Calculated properties

[DFT-r2SCAN] Y6C2NS3 [No. 12]: electronic DOS at the Fermi energy = 0.16 per eV per atom